First-principles data

| Formula | Symmetry | Theory | Remark | net magnetization [μB/atom] |
|---|---|---|---|---|
| rhombohedral Sm$_2$SiI$_2$ | R$\bar{3}$m, rhombohedral | rev-vdW-DF2 | 4f moments left out | 0.00 |